DFT-PBEsol predicts that 0.96 µm of Al3GaAs2Sb2, doped to 1e15 cm⁻³ has an excess energy over the binary phases of 51.9 meV per atom.
DFT-r2SCAN predicts that strontium pernitride (#139) has a ρ of 4.15 g/cc, an energy above the convex hull of competing phases of -185 meV per atom, a cohesive energy (E_coh) of 4.44 eV per atom and a density of states at the Fermi level of 0.04 per eV per atom.
DFT-r2SCAN gives CaAuGe (#62) a total magnetic moment per atom of 0.00 Bohr magnetons per atom.
r²SCAN+rVV10 gives Sn2GeN4 (Fd-3m) a cell volume per atom of 11.9 Å³ per atom.